* Rb2RuO4(001) slab (space group Pnma, orthorhombic), top layer Rb, then 2 O: r2SCAN m_loc of the uppermost Ru sites 0.80 Bohr magnetons
* Fe2VSi(100) slab (space group Fm-3m, cubic), top layer a half layer of Fe, then VSi: r2SCAN m_loc of the uppermost Fe sites 2.69 Bohr magnetons
* HfV2O6 (space group C2/m), (001) surface, ending in O over V: r2SCAN+U m_loc of the uppermost V sites 0.74 Bohr magnetons
* Ba2MnS3(101) slab (space group Pnma, orthorhombic), top layer Mn, then 2 S: r2SCAN+rVV10 m_loc of the uppermost Mn sites 4.09 Bohr magnetons